{"compound": "AlZnTiZr", "space_group": "P4mm, #99", "method": "r2SCAN meta-GGA", "ΔHf [eV per atom]": -0.34}
{"compound": "Rh3TiLa2As4", "space_group": "P-4m2, #115", "method": "r2SCAN meta-GGA", "remark": "metallic, and in good metals electrons carry most of the heat", "K/μ": 3.16, "longitudinal elastic wave velocity (vl) [km/s]": 4.75, "vt [km/s]": 2.24, "average speed of sound [km/s]": 2.52, "TD [K]": 280, "κL,min [W/(m·K)]": 0.72}
{"compound": "C11H15ClN4O", "space_group": "P-1", "method": "r²SCAN+rVV10 shifted to the HSE06 gap", "energy at which direct absorption first reaches 1 per micrometre [eV]": 4.05, "calculated offset of the absorption onset above the band gap [eV]": 0.01, "energy at which direct absorption first reaches 10 per micrometre [eV]": 4.08, "α_direct at λ = 589 nm [per μm]": 0.00, "theoretical maximum power conversion efficiency of a 0.5 μm thick solar cell from direct absorption [%]": 0.0}
{"compound": "InAcLaN3", "space_group": "P2_1/m, #11", "method": "r2SCAN meta-GGA", "Bader volume averaged over La sites [Å³]": 19.3, "Bader volume averaged over In sites [Å³]": 15.5, "Bader volume averaged over Ac sites [Å³]": 22.0, "Bader volume averaged over N sites [Å³]": 15.6}
{"compound": "Rb2SrPbF6", "space_group": "Fm-3m", "method": "r2SCAN meta-GGA", "me* [m₀]": 2.80}
{"compound": "Zn2MgCs2S4", "space_group": "C2/m, #12", "method": "r²SCAN+rVV10", "cesium 5p occupation number per atom": 6.0, "barycentre of the filled part of the Cs 5p band referenced to the valence band edge Ev [eV]": -8.04, "zinc 3d occupation number per atom": 10, "barycentre of the filled part of the Zn 3d band referenced to the valence band edge Ev [eV]": -6.02, "sulfur 3p occupation number per atom": 5.3, "barycentre of the filled part of the S 3p band referenced to the valence band edge Ev [eV]": -1.75}
{"compound": "Li3PaTe4", "space_group": "P2/c", "method": "r²SCAN+rVV10", "Bader volume averaged over Li sites [Å³]": 4.2, "Bader volume averaged over Pa sites [Å³]": 21.9, "Bader volume averaged over Te sites [Å³]": 46.0}
{"compound": "In4As3Se", "space_group": "I-42m", "method": "r²SCAN+rVV10", "modulus of elasticity in shear [GPa]": 11.3, "Young's modulus E [GPa]": 31.5, "Poisson's ratio (μ)": 0.40, "density ρ [g/cc]": 5.37, "bulk modulus under hydrostatic loading [GPa]": 50.7, "elastic anisotropy index Aᵁ": 0.08}
{"compound": "Ru2MgSrGe2", "space_group": "P4mm, #99", "method": "r2SCAN meta-GGA", "interband contribution to ε2 at 0.5 eV": 8.3, "interband contribution to ε2 at 0.75 eV": 17, "interband contribution to ε2 at 1 eV": 23, "interband contribution to ε2 at 1.25 eV": 30, "interband contribution to ε2 at 1.5 eV": 16, "interband contribution to ε2 at 2 eV": 13}
{"compound": "CoAgF4", "space_group": "Cmmm, #65", "method": "r²SCAN+U", "volume [A^3/atom]": 13.8}
{"compound": "Ga3Rh4V", "space_group": "P4/mmm, #123", "method": "r2SCAN meta-GGA", "resistivity–mean free path product along the worst axis [×10⁻¹⁶ Ω m²]": 20.2}
{"compound": "ScY3C2Te2", "space_group": "P3m1, #156", "method": "r2SCAN meta-GGA", "wavelength of the reflectance dip [nm]": 440, "minimum reflectance of the dip [%]": 27}